formula; system; theory; remark; substrate workfunction (WF) before SAM deposition [eV]
adsorbate-free Ag(111) surface; ordered monolayer of the thiol C2H6S (R-SH → RS* + ½ H2, R = ethyl), coverage 4.63 molecules nm⁻², 1 per surface cell; r2SCAN+rVV10 on rev-vdW-DF2 geometries; not checked against measurements; 4.53